{"compound": "Zn4B6O13", "space_group": "I-43m", "system": "N_O center, site 2a at 0 0 0", "method": "HSE06", "remark": "further charges may be stable", "(0/−) defect level above the top of the valence band [eV]": 1.58, "(0/−) defect level below the bottom of the conduction band [eV]": 3.90}
{"compound": "SrBiO3", "space_group": "P21/c", "system": "Sr vacancy", "method": "r2SCAN with HSE06 band edges", "remark": "further charges may be stable", "(0/2−) defect level above the top of the valence band [eV]": 0.56, "(0/2−) defect level below the bottom of the conduction band [eV]": 0.64}